DFT results

PET-OMat-S (machine-learned potential) predicts that Bi substituting for Pd in PdNiGe (space group P4/nmm) (1 in 8) has a substitution energy of 3.10 eV.